{"formula": "MgZnGe2O6", "sg": "C2/c", "xc": "r2SCAN meta-GGA", "remark": "doubtful: it includes the strain energy of another functional's geometry", "ΔH_mix relative to MgGeO₃ (C2/c) and ZnGeO₃ (C2/c) [meV/atom]": -2.759}